DFT results

Compound & System & Theory & Remark & ⁶⁹Ga isotropic hyperfine coupling [MHz] & Axial hyperfine coupling constant b of ⁶⁹Ga (with A∥ = a + 2b) [MHz] \\
\hline
β-Ga$_{2}$O$_{3}$ & point defect C$_{i}$, charge +1, spin 1/2, about C1 symmetry, nucleus: Ga with 6 O at 1.93 to 2.08 Å, 3.2 Å from the atom with the most spin & r2SCAN on HSE06 geometries & this charge is never the stable one; the isotropic part lacks core polarization; in a test radical the isotropic part was over 25% off the all-electron value & 172 & 4.88 \\